Computed values

1. zinc-blende SiC, titanium at the silicon position (Ti$_{\mathrm{Si}}$), charge state 0, 1×10²⁰ defects per cm³: HSE06 (partly with r2SCAN force constants) + T-matrix and Boltzmann transport (remark: the same calculation in r2SCAN missed its lab check; from a small supercell, whose images affect the defect strongly) mean defect scattering rate of 2 THz phonons 0.17 ns⁻¹, mean defect scattering rate of 3 THz phonons 1.0 ns⁻¹, mean defect scattering rate of 4 THz phonons 4.2 ns⁻¹, mean defect scattering rate of 6 THz phonons 83 ns⁻¹, mean defect scattering rate of 8 THz phonons 140 ns⁻¹, mean defect scattering rate of 12 THz phonons 49 ns⁻¹